First-principles data

PET-OMat-S (machine-learned potential) predicts that Ni₂PdSn₂ (P3m1, #156) has a lowest optical-branch frequency at the BZ center (negative for an imaginary mode) of 90.60 cm⁻¹.
SevenNet-l3i5 (machine-learned potential) gives LuGaO₃ (C2/m, #12) a lowest optical-branch frequency at the BZ center (negative for an imaginary mode) of -57.24 cm⁻¹.
GAM predicts that Ti₃Ir (P4/mmm, #123) has a lowest optical-branch frequency at the BZ center (negative for an imaginary mode) of 147.2 cm⁻¹.
PBEsol predicts that Li₄Au₃Sb (I4/mmm, #139) has a lowest optical-branch frequency at the BZ center (negative for an imaginary mode) of 49.75 cm⁻¹.
PBEsol gives Zr₂In₂C (R3̄m, #166) a lowest optical-branch frequency at the BZ center (negative for an imaginary mode) of 50.23 cm⁻¹.
PET-OMat-S (machine-learned potential) gives Co₂IrSi₂ (P3m1, #156) a lowest optical-branch frequency at the BZ center (negative for an imaginary mode) of 82.59 cm⁻¹.
PBEsol gives SrNa2S2 (I4/mmm) a lowest optical-branch frequency at the BZ center (negative for an imaginary mode) of 26.54 cm⁻¹, an average high-frequency dielectric constant of 4.833, a zero-frequency electronic refractive index (directional average) of 2.198 and a refractive index difference ne − no of 0.073.
PET-OMAD-S (machine-learned potential) predicts that Cd₂Be₄Se₃S₃ (P1, #1) has a lowest optical-branch frequency at the BZ center (negative for an imaginary mode) of 61.08 cm⁻¹.
PBEsol gives MnNiSn (P6₃/mmc, #194) a lowest optical-branch frequency at the BZ center (negative for an imaginary mode) of 78.84 cm⁻¹.
r²SCAN gives LiHfRhSn (F4̄3m, #216) a lowest optical-branch frequency at the BZ center (negative for an imaginary mode) of 153.3 cm⁻¹.
PET-OMat-S (machine-learned potential) predicts that TaVW2C3 (R3m) has a lowest optical-branch frequency at the BZ center (negative for an imaginary mode) of 53.61 cm⁻¹.
MACE-MPA-0 (machine-learned potential) predicts that Sn4STe3 (R3m) has a lowest optical-branch frequency at the BZ center (negative for an imaginary mode) of 36.04 cm⁻¹.
r²SCAN+D3(BJ) gives C10H16O5 (P1) (at 2 GPa) a lowest optical-branch frequency at the BZ center (negative for an imaginary mode) of 75.91 cm⁻¹.
optPBE-vdW gives cubic Laves phase LaNi₂ a lowest optical-branch frequency at the BZ center (negative for an imaginary mode) of 94.94 cm⁻¹.
rVV10 predicts that C₁₈H₁₀O₂ (P2₁/c, #14) has a lowest optical-branch frequency at the BZ center (negative for an imaginary mode) of 26.40 cm⁻¹.
MACE-MPA-0 (machine-learned potential) gives MgZr3P (Pm-3m) a lowest optical-branch frequency at the BZ center (negative for an imaginary mode) of 40.73 cm⁻¹.
MACE-MPA-0 (machine-learned potential) predicts that Hg₂SnGeP₄ (I4̄, #82) has a lowest optical-branch frequency at the BZ center (negative for an imaginary mode) of 26.49 cm⁻¹.
PET-OMat-S (machine-learned potential) predicts that Co₂InGe (Fm3̄m, #225) has a lowest optical-branch frequency at the BZ center (negative for an imaginary mode) of 150.5 cm⁻¹.
EAM (force field) predicts that TiPtNi₂Al₄ (R3m, #160) has a lowest optical-branch frequency at the BZ center (negative for an imaginary mode) of 40.45 cm⁻¹.
PET-OMat-S (machine-learned potential) gives SrNi₂In₂ (C2/m, #12) a lowest optical-branch frequency at the BZ center (negative for an imaginary mode) of 91.97 cm⁻¹.
PET-OMAD-S+D3(BJ) (machine-learned potential) gives Cd₃Hg₂Se₄Te (R3m, #160) a lowest optical-branch frequency at the BZ center (negative for an imaginary mode) of 14.53 cm⁻¹.
PET-OMat-S (machine-learned potential) gives WCu2Co (R-3m) a lowest optical-branch frequency at the BZ center (negative for an imaginary mode) of 75.87 cm⁻¹.
PET-OMat-S (machine-learned potential) gives ZrTa3Si3Ge (Pm) a lowest optical-branch frequency at the BZ center (negative for an imaginary mode) of 102.6 cm⁻¹.
PET-OMAD-S (machine-learned potential) predicts that Hg₇Se₅Te₂ (R3m, #160) has a lowest optical-branch frequency at the BZ center (negative for an imaginary mode) of 11.61 cm⁻¹.